GGA-PBEsol gives tetragonal Hf1 N2 Zr1 (#123) ((001) biaxial strain, ε = -2%) a volume per atom of 11.2 Å³ per atom.
r²SCAN predicts that Cr3Si-type Ti3Pt has an average DOS within approximately ±0.2 eV of the Fermi level of 1.167 states/eV per atom.
GFN1-xTB (tight binding) gives orthorhombic Al1 Ga2 P3 (#36) (Cmc21 ordering, 33% unlike pairs) a volume per atom of 22.1 Å³ per atom.
SevenNet-l3i5 (machine-learned potential) gives hexagonal Co1 Ge2 Pd2 Ru1 (#187) a K0 of 211 GPa.
GGA-PBEsol predicts that orthorhombic Ga2 In1 N3 (#44) has a theoretical bandgap energy of 0.52 eV.
GLLB-SC gives a 2D form of Ge1 Se2 Sn1 (under an in-plane biaxial strain of +3.6%) a hole effective mass (harmonic mean over directions) of 0.496 m_e.
LDA predicts that ScGaN2 (P4/mmm) has a Voigt–Reuss–Hill shear modulus of 152.1 GPa, a Young's modulus (Voigt–Reuss–Hill average) of 371.4 GPa, a stiffness matrix element C11 of 456.7 GPa, a stiffness matrix element C12 of 83.79 GPa, a stiffness matrix element C13 of 135.3 GPa and a stiffness matrix element C33 of 373.6 GPa.
GGA-PBE predicts that hexagonal Ir6 Re1 V1 (#187) (+1.5% biaxial strain in (10-10), no Poisson relaxation) has an average DOS within approximately ±0.2 eV of the Fermi level of 0.709 states/eV per atom, an E_strain of 15.83 meV per atom and a mean in-plane stress σ∥ (positive = tensile) of 11.49 GPa.
SevenNet-l3i5 (machine-learned potential) predicts that rhombohedral N2 Nb3 (#166) (remark: without LO-TO splitting) has a highest optical phonon frequency at Γ of 570 1/cm.
r²SCAN gives orthorhombic Ga1 In1 S1 Te1 (#69) a theoretical bandgap energy of 0.19 eV.
LDA gives tetragonal O4 Ta1 V1 (#113) (at the lattice parameters of TaNbO4) an average DOS within approximately ±0.4 eV of the Fermi level of 0.429 states/eV per atom, a spin polarization P close to the Fermi level of 71.33 % and a largest atomic spin magnetic moment of 1.589 Bohr magnetons.
PBE+D3 gives Au3AgIn (P3m1) (+2% biaxial strain in the (0001) plane) a theoretical bandgap energy of 0.00 eV.
WC predicts that tetragonal Cd2 Mg1 Se4 Zn1 (#82) ((001) biaxial strain, ε = +2.4%) has a hole effective mass (harmonic mean over directions) of 0.244 m_e.
GW (G0W0 from PBE) predicts that tetragonal Hf1 O4 Ti1 (#119) (pressure: 5 GPa) has a theoretical bandgap energy of 4.08 eV. Experimentally, Hf1 O4 Ti1 (orthorhombic, Pbcn) has an optical gap of 3.42 eV (nanostructure, nanocrystalline sputtered film, allowed indirect transition, optical transmission).
PET-OMat-S (machine-learned potential) predicts that AlGaAs2 (Pmn21) has a Voigt–Reuss–Hill shear modulus of 39.46 GPa and a Young's modulus (Voigt–Reuss–Hill average) of 97.95 GPa.
PET-OMAD-S (machine-learned potential) gives Si3CGe2 (P3m1) (-1.5% biaxial strain in the (10-10) plane, other dimensions held) an E_strain of 6.306 meV per atom and a mean in-plane stress σ∥ (positive = tensile) of -4.014 GPa.
PET-MAD-S 1.6 (machine-learned potential) predicts that monoclinic Cu6 Mo1 S8 Sn1 (#6) has a ΔEf of -0.47 eV/atom.
r²SCAN predicts that Si5C4Ge (R3m) has an average DOS within approximately ±0.2 eV of the Fermi level of 0.174 states/eV per atom.
GGA-PBE predicts that orthorhombic Ca1 Mg4 O5 (#71) has a ΔEf of -2.66 eV/atom.
MACE-MPA-0 (machine-learned potential) predicts that tetragonal Cl6 P1 Rb1 Sn2 (#123) ((100) biaxial strain, ε = +2.4%) has a volume per atom of 33.8 Å³ per atom.
GGA-PBEsol gives a 2D form of Bi1 In1 S1 Te2 (remark: doubtful) an ionization energy of 5.45 eV.
GGA-PBEsol predicts that B2 LiAg has a K0 of 51 GPa.
Stillinger-Weber (force field) predicts that trigonal Cd2 S3 Se1 Zn2 (#156) ((0001) biaxial strain, ε = +1.5%) has a lowest zone-center optical phonon frequency (negative if imaginary) of 58.99 1/cm.
GGA-PBEsol predicts that monoclinic C1 Ge1 Si2 (#6) has a ΔEf of 0.71 eV/atom.